Na2CdTe2 (space group Ibam) by r²SCAN+rVV10 => electron effective mass along the c axis 0.20 m_e, electron effective mass me* along the a direction 0.21 m_e, b-axis electron effective mass 0.22 m_e
FrYSe2 (space group R-3m) by r²SCAN+rVV10 => ab-plane effective electron mass 0.43 m_e, electron effective mass along the c axis 0.55 m_e
ZrSnSe3 (space group Pnma) by r²SCAN+rVV10 => b-axis electron effective mass 0.26 m_e, electron effective mass along the c axis 7.9 m_e, electron effective mass me* along the a direction 14 m_e
Mg2CdCl6 (space group C2/m) by r²SCAN+rVV10 => conduction-band effective mass at 6° from the normal to the (001) plane 0.48 m_e, b-axis electron effective mass 0.49 m_e, conduction-band effective mass at 6° from the a axis 0.77 m_e
Ca5Co3Si4O16 (space group P-1) by r²SCAN+U => b-axis electron effective mass 8.3 m_e, electron eff. mass (2° off the (100) normal) 48 m_e
Sc6WO12 (space group R-3) by DFT-r2SCAN => ab-plane effective electron mass 18 m_e, electron effective mass along the c axis 3.4 m_e
Rh2Te2BrCl (space group Cm) by r²SCAN+rVV10 => out-of-plane (⊥ ab) electron effective mass m* 0.40 m_e, b-axis electron effective mass 0.41 m_e, electron effective mass me* along the a direction 0.82 m_e
BaSrPtO3 (space group C2/m) by DFT-r2SCAN => b-axis electron effective mass 0.15 m_e, electron eff. mass (5° off the (100) normal) 10 m_e, effective mass mn* for electrons 5° away from the c axis 22 m_e
KAg2AsCl6 (space group R3) by r²SCAN+rVV10 => ab-plane effective electron mass 1.3 m_e, electron effective mass along the c axis 3.5 m_e
β-lanthanum disulphide by DFT-r2SCAN => electron effective mass me* along the a direction 0.37 m_e, electron effective mass along the c axis 0.41 m_e, b-axis electron effective mass 0.63 m_e
CsPuF3 (space group C2/m) by DFT-r2SCAN => electron eff. mass (11° off the (100) normal) 28 m_e, b-axis electron effective mass 32 m_e
RbPt2S3 (space group P-3m1) by r²SCAN+rVV10 => ab-plane effective electron mass 0.51 m_e, electron effective mass along the c axis 25 m_e
MgZn3Te4 (space group I-42m) by r²SCAN+rVV10 => ab-plane effective electron mass 0.15 m_e, electron effective mass along the c axis 0.16 m_e
CsRb3Mg2Pb2 (space group Pm) by DFT-r2SCAN => b-axis electron effective mass 0.11 m_e, conduction-band effective mass at 9° from the a axis 0.13 m_e, conduction-band effective mass at 9° from the normal to the (001) plane 0.16 m_e
C16H16N4O4 (space group P-1) by r²SCAN+rVV10 => conduction-band effective mass at 2° from the a axis 1.3 m_e, conduction-band effective mass at 3° from the normal to the (001) plane 16 m_e, electron effective mass at 13° from the normal to the ac plane 29 m_e
scandium(III) phosphate (space group P6422) by DFT-r2SCAN => ab-plane effective electron mass 4.1 m_e, electron effective mass along the c axis 3.4 m_e
LiAlOS (space group Pmc21) by DFT-r2SCAN => electron effective mass along the c axis 0.40 m_e, electron effective mass me* along the a direction 0.41 m_e, b-axis electron effective mass 0.43 m_e
Ba2Te3O8 (space group C2/c) by r²SCAN+rVV10 => conduction-band effective mass at 4° from the a axis 1.8 m_e, b-axis electron effective mass 2.8 m_e, conduction-band effective mass at 4° from the normal to the (001) plane 13 m_e
GeAt2 (space group R-3m) by r²SCAN+rVV10 => ab-plane effective electron mass 0.16 m_e, electron effective mass along the c axis 0.53 m_e
NaAlSn2F8 (space group P-1) by DFT-r2SCAN => electron effective mass at 10° from the normal to the ac plane 0.80 m_e, electron effective mass at 12° from [10−1] 1.2 m_e, electron effective mass at 13° from [101] 2.6 m_e
Pb3CuO4 (space group Cmcm) by r²SCAN+rVV10 => electron effective mass me* along the a direction 0.84 m_e, electron effective mass along the c axis 1.2 m_e, b-axis electron effective mass 22 m_e
Li3PaI7 (space group Cm) by r²SCAN+rVV10 => conduction-band effective mass at 5° from the normal to the (001) plane 8.6 m_e, b-axis electron effective mass 25 m_e
RbNb4Br11 (space group Pmma) by r²SCAN+rVV10 => b-axis electron effective mass 1.6 m_e, electron effective mass along the c axis 2.2 m_e, electron effective mass me* along the a direction 12 m_e
SrAg2NiF6 (space group P21/c) by r²SCAN+U => b-axis electron effective mass 0.50 m_e, conduction-band effective mass at 14° from the a axis 0.51 m_e, conduction-band effective mass at 14° from the normal to the (001) plane 0.53 m_e